DFT results

gas-phase formation of Rh(CH$_2$CHCH$_2$)$_2$Br and CH$_3$CHCH$_2$ from Rh(CH$_2$CHCH$_2$)$_3$ and HBr by protonolysis
functional: r2SCAN-D4//ωB97X-D3(BJ)
remark: the same calculation in ωB97M-V missed its lab check on transition metals' reaction enthalpies
ΔH$_r$(T = 298 K): -64.9 kJ/mol